An In atom (bonded to 5 O; 2.87 Å from the defect) at an O vacancy (charge +2; the missing O was bonded to 2 In and 1 Zn; nearest metals Zn at 2.8 Å, In at 2.9 Å, Zn at 3.2 Å, In at 3.3 Å and Ga at 3.6 Å) in low-density non-crystalline InGaZnO4 (mass density 5.53 g/cm³) was studied in HSE06 on r2SCAN geometries (remark: such values missed their lab check, which had only other elements; a learned potential made the glass), where its quadrupole coupling C_Q of ¹¹⁵In equals 385 MHz.
The etch step (*O)2SiF(OH) + HF(g) → (*O)2SiF2 + H2O(g) (HF replacing OH) on amorphous SiO2 surface with an OH density of 4.1 nm⁻² (at a site where one Si atom starts bonded to F at 1.59, O at 1.59, O at 1.61, O at 1.63 Å, 1.45 nm² cell) was studied in r2SCAN+rVV10 (remark: this method missed its lab check on barriers; one patch of a glass that a learned potential made; one site of one small amorphous model; the reference surface relaxed to a lower form; the surface is metastable, as it has a lower form), where its activation barrier (from the adsorbed state) equals 0.89 eV, its transition-state energy (relative to the separated reactants) equals 0.37 eV and its reverse barrier (from an intermediate) equals 1.09 eV.
Within HSE06 on r2SCAN geometries, an O atom (bonded to 3 In and 1 Zn; 3.20 Å from the defect) at an O vacancy holding one H (charge +1; as H on metal; the missing O was bonded to 3 In and 1 Zn; nearest metals Zn at 2.1 Å, In at 2.1 Å, In at 2.6 Å, In at 3.1 Å and In at 3.2 Å) in a-InZnO (In:Zn = 1:2) (remark: such values missed their lab check; a learned potential made the glass) is found to have a quadrupole coupling C_Q of ¹⁷O of -1.70 MHz.
The etch step (*Si)2(*SiH)SiH + H2O2(g) → (*Si)(*SiH)SiH(OH) + *Si(OH) (H2O2 breaking the Si-Si back bond) on Si(100)-(2×1), with one H on each dimer atom (1.18 nm² cell) was studied in r2SCAN+rVV10, where its length of the new Si-O bond in the product (shorter of two) equals 1.68 Å and its length of the new Si-O bond in the product (longer of two) equals 1.71 Å.
CCl4 adsorbate on the clean (111) surface of copper (coverage 1.14 per nm², reacted: split into CCl2 (on Cu) and 2 × Cl (on Cu), 2 C-Cl bonds opened) was studied in vdW-DF2 (remark: the same calculation in r2SCAN+rVV10 missed its lab check; other products may be lower), where its reactive adsorption energy from the gas (negative if exothermic) equals -1.15 eV.
Within DD-r2SCAN, Re substituting for Si in beta-Si3N4 (net spin 2 μB at charge -5 and 1 μB at charge -6) (remark: an unsure charge correction) is found to have a mass-weighted displacement ΔQ between the charge states (-5/-6) of 1.53 amu^½ Å and a largest displacement of an atom between the charge states (-5/-6) of 0.09 Å.
Within ωB97M-V//ωB97X-D3(BJ), gaseous InH3(NHMe2) (name: (dimethylamine)trihydridoindium) (remark: not checked against measurements; the ion is at best metastable; a dipole-bound anion wouldn't show in this basis) is found to have an adiabatic electron affinity (the anion is in loosely held pieces) of -0.10 eV.
Within r2SCAN+rVV10, a single W adatom on Ta(110) with Sn in a quarter of its top layer (remark: the added element's arrangement is assumed) is found to have a distance to the nearest Ta atom (at the easiest hop's saddle) of 2.36 Å, a height above the clean surface's outermost atom (at the easiest hop's saddle) of 1.56 Å, a Bader charge (at the easiest hop's saddle) of -0.35 e and a magnitude of its Hirshfeld spin moment (at the easiest hop's saddle) of 1.73 μB.
Within scalar-relativistic PBE0, a pair of neutral Te and Hg atoms in vacuum (lowest electronic state found, head-on collision, by centre-of-mass energy) (remark: not checked against measurements) is found to have a distance of closest approach (at 1 eV) of 2.189 Å, a distance of closest approach (at 3 eV) of 2.032 Å, a distance of closest approach (at 10 eV) of 1.804 Å, a distance of closest approach (at 30 eV) of 1.562 Å, a distance of closest approach (at 100 eV) of 1.284 Å and a distance of closest approach (at 300 eV) of 1.037 Å.
gaseous AsCl2(OtBu)⁺ (doublet, cation of: (tert-butoxy)dichloroarsine) was studied in ωB97X-D3(BJ) (remark: the ion is at best metastable), where its shortest As-Cl distance (center to ligand) equals 2.078 Å, its longest As-Cl distance (center to ligand) equals 2.099 Å, its As-O distance equals 1.690 Å, its Cl-As-Cl angle equals 108 degrees, its smallest Cl-As-O angle equals 104 degrees and its largest Cl-As-O angle equals 112 degrees.
Within harmonic transition-state theory on RPBE//rev-vdW-DF2, the reaction H2* + F* → HF* + H* on Mo/Si-terminated tetragonal MoSi2(110) is found to have a log10 of the forward rate constant in s⁻¹ (200 °C, per site at unit coverages) of 1.2, a log10 of the forward rate constant in s⁻¹ (300 °C, per site at unit coverages) of 3.1, a log10 of the forward rate constant in s⁻¹ (400 °C, per site at unit coverages) of 4.4 and a log10 of the backward rate constant in s⁻¹ (300 °C, per site at unit coverages) of 11.2.
Within ωB97X-D3(BJ), the gas-phase formation of Rh(C2H5)Cl2 and Zn(C2H5)Cl from RhCl3 and Zn(C2H5)2 via ligand exchange (remark: a ground state's spin is unsure) is found to have a reaction entropy at 298 K and 1 bar of -12.2 J/(mol K) and a zero-point contribution to the reaction enthalpy of 3.2 kJ/mol.
a regular B-N bond near the interface of h-BN on monolayer MoS2 (1.8 Å into the h-BN from interface 1, total charge 0, reaction: among the atoms of B-N + H2, a step that breaks H-H and forms B-H and N-H) was studied in HSE06+D3(BJ) (remark: one path at one site in one model; an end point may not be fully relaxed; may include a change elsewhere in the stack; not checked against measurements), where its energy of the initial state relative to the neutral site alone and H2 in the gas equals 0.83 eV and its energy of the final state relative to the neutral site alone and H2 in the gas equals 2.00 eV.
Within r2SCAN+rVV10, one H2 molecule in amorphous sp²-bonded BN (at one cell's bottleneck, in a ring of 7 B and 7 N atoms, centred 1.66 Å from the nearest atom of the undisturbed glass, closest contact H to N 1.98 Å, at the transition state) (remark: the glass is a bond-switching model; bonds of the glass change; for the intact gas, which may also react with the glass) is found to have a harmonic wavenumber of the guest with the glass held still (highest mode) of 4350 cm-1, a harmonic wavenumber of the guest with the glass held still (2nd highest mode) of 1020 cm-1, a harmonic wavenumber of the guest with the glass held still (3rd highest mode) of 620 cm-1, a harmonic wavenumber of the guest with the glass held still (4th highest mode) of 550 cm-1 and a harmonic wavenumber of the guest with the glass held still (5th highest mode) of 370 cm-1.
the gas-phase dissociation GeMe3Br → GeMe3 + Br was studied in B2GP-PLYP-D3(BJ)//ωB97X-D3(BJ) (remark: not checked against measurements), where its bond dissociation energy at 0 K equals 3.89 eV.
Within hybrid DFT (HSE06), Li adatom on freestanding monolayer 1T-PtSe2 (remark: such sites, shapes and spins missed their lab check) is found to have a height of the Li atom above the sheet's outer atomic plane (charge 0) of 1.27 Å, a Bader charge of the Li atom (charge 0) of 0.89 e, a net spin moment (charge -1) of 0.0 μB, a distance from the Li atom to its nearest neighbour, Se (charge -1) of 2.44 Å, a height of the Li atom above the sheet's outer atomic plane (charge -1) of 1.05 Å and a Bader charge of the Li atom (charge -1) of 0.88 e.